With r2SCAN+rVV10, we obtain for Gd3ZnO (Pm-3m) a shear modulus of 50 GPa and a Young's modulus of 125 GPa.
Calculations on the lanthanum nickel silicide LaNiSi (No. 109) with r2SCAN yield a mean energy of a set of vacancies of 1.95 eV.
Calculations on the thulium hafnium oxide Tm$_{2}$Hf$_{2}$O$_{7}$ (No. 40) with HSE06 (remark: 4f moments left out) yield a net magnetic moment of 0.00 μB per atom.
With r2SCAN, we obtain for the manganese palladium iodide MnPd$_{4}$I (No. 139) a volume of 18.8 Å³ per atom.
Calculations on the (010) surface of CuGaTeSe (Cc) with r2SCAN+rVV10 yield a surface energy of 0.51 J/m².
With r2SCAN+rVV10, we obtain for the (0001) surface plane of Bi$_{4}$GeS$_{7}$ (No. 164) (differently terminated) a surface energy of 0.30 J/m².
Calculations on the Co-Cu-Al compound CoCu$_{7}$Al$_{6}$ (No. 166) with r2SCAN yield a bulk modulus of 149 GPa.
Calculations on wurtzite BeSe (No. 186) with HSE06 yield a formation energy of -0.93 eV per atom.
Calculations on Ba2HfTiO6 (Fm-3m) with HSE06 yield a calculated least direct gap of 3.99 eV.
With r2SCAN, we obtain for the (10$\bar{1}$2) surface plane of Zr-In compound Zr$_{2}$In (No. 194) a surface energy of 1.65 J/m².
With GW (G₀W₀@r2SCAN), we obtain for the barium gallium oxide BaGa$_{4}$O$_{7}$ (No. 176) (start: r²SCAN) a calculated band gap of 5.62 eV.
Calculations on the (01$\bar{1}$2) surface plane of lutetium rhodium oxide LuRhO$_{3}$ (No. 148) (on: cation) with r2SCAN (remark: with the H2O split) yield an adsorption energy of H2O on a metal or metalloid ion of -1.54 eV and an adsorption energy of H2O on a metal or metalloid ion less that of NH3 of 0.08 eV.
Calculations on the rubidium mercury cadmium telluride Rb$_{2}$HgCd$_{2}$Te$_{4}$ (No. 72) with r2SCAN+rVV10 yield a volume of 36.1 Å³ per atom.
Calculations on the (010) surface of NiIrGe2 (P21/c) with RPA, on RPBE's structures yield an adsorption energy of H in the RPA of -0.30 eV.
With r2SCAN, we obtain for the (131) surface of K3GdSc2O6 (C2/m) a surface energy of 0.60 J/m².
With HSE06, we obtain for Ca$_{5}$MgMn$_{11}$BeP$_{12}$ (No. 1) a calculated band gap of 1.40 eV.
With r2SCAN+rVV10, we obtain for the (101) surface plane of La$_{3}$Zn$_{3}$As$_{3}$N$_{2}$ (No. 59) (remark: may be polar) a surface energy of 0.92 J/m².
With r2SCAN, we obtain for the Fe-Pd-Ga compound Fe$_{4}$Pd$_{7}$Ga (No. 47) a density of 10.18 g/cm³, an energy above competing phases of 63 meV/atom, a cohesive energy of 4.38 eV/atom and a states at Fermi level of 0.61 per eV per atom.
With r2SCAN, we obtain for ZnSc$_{4}$Hf(AsO$_{4}$)$_{6}$ (No. 8) a formation energy of -2.28 eV per atom.
Calculations on Th$_{2}$Te$_{3}$F$_{2}$ (No. 160) with r2SCAN yield a bulk modulus of 32 GPa.
Calculations on the Sm-Sc-Pt compound Sm$_{3}$Sc$_{2}$Pt$_{3}$ (No. 193) with r2SCAN yield a density of 10.25 g/cm³, an energy above competing phases of 42 meV/atom and a states at Fermi level of 1.01 per eV per atom.
Calculations on Ca2MgMoO6 (R3) with r2SCAN yield a volume of 11.6 Å³ per atom.
Calculations on NaZn3AlS5 (P212121) with r2SCAN+rVV10 yield a bulk modulus of 62 GPa.
With LDA, we obtain for the cesium scandium sulfide CsSc$_{2}$S$_{3}$ (No. 164) a shear modulus of 44 GPa and a Young's modulus of 109 GPa.
Calculations on CuBe$_{2}$AlTe$_{3}$Se (No. 1) with HSE06 yield a volume of 23.4 Å³ per atom.
With r2SCAN, we obtain for Co3Ir4Al (P4/mmm) a density of 15.59 g/cm³, an energy above competing phases of 101 meV/atom, a cohesive energy of 5.94 eV/atom and a states at Fermi level of 0.65 per eV per atom.
With r2SCAN+rVV10, for its lowest face, we obtain for the potassium copper sulfide K$_{3}$CuS$_{2}$ (No. 167) a surface energy of 0.32 J/m² and an ionisation energy of the face of 2.73 eV.
With r2SCAN, we obtain for the Hf-Ni-Hg-Al compound Hf$_{16}$Ni$_{31}$HgAl$_{16}$ (No. 8) a Young's modulus of 130 GPa.
With DD-r2SCANH with spin-orbit coupling, we obtain for the lithium mercury cadmium sulfide Li$_{12}$HgCd$_{5}$S$_{12}$ (No. 35) a calculated band gap of 3.49 eV.
With r2SCAN, we obtain for CaNi4B4 (P42/n) a calculated band gap of 0.00 eV.
Calculations on the manganese tungsten silicide Mn$_{2}$WSi (No. 225) with r2SCAN+rVV10 yield a net magnetic moment of 0.00 μB per atom.
With r2SCAN, we obtain for HfCo$_{2}$Ni$_{6}$Pt$_{19}$Ag$_{6}$Au$_{2}$ (No. 164) (remark: the magnetic order is undecided) a net magnetic moment of 0.00 μB per atom.